Computed values

compound; space group; method; remark; energy of mixing from TaSe2 and NbSe2 in the P-3m1 structure [meV/atom]
Ta3NbSe8; P-3m1, no. 164; PET-MAD-S 1.6 (machine-learned potential); doubtful: it includes the strain energy of another functional's geometry; 1.579